r2SCAN+rVV10 run on alpha-As2Te3 in C2/m, interstitial F (remark: this charge state isn't settled) finished: closest fluorine–arsenic distance, charge state +1 = 1.86 angstrom, closest fluorine–tellurium distance, charge state -1 = 2.54 angstrom